DFT results

Compound; Space group; Case; Theory; Cubic forces at classical thermal displacements percent of harmonic; Four phonon percent of heat carrying phonons scattering; Tunnelling percent of conductivity
PtGe2; Pnnm, #58; for T = 300 K; r2SCAN; 20; 6; 1
BaYF5; C2/c; at 300 K; r2SCAN; 18; 13; 16
Na2AgAs; Cmcm, #63; for T = 300 K; r2SCAN; 25; 13; 12
SrCaPb; Pnma, #62; for T = 300 K; r2SCAN; 19; 11; 4
Li4Sr3Ge2N6; C2/m, #12; for T = 600 K; r2SCAN; 25; 18; 36
Ba2VN3; Cmce, #64; for T = 300 K; r2SCAN; 15; 14; 13
Sr4HfZr3O12; P-1, #2; for T = 600 K; r2SCAN; 20; 17; 36
IrSbSe4; C2/m, #12; for T = 600 K; r²SCAN+rVV10; 20; 9; 1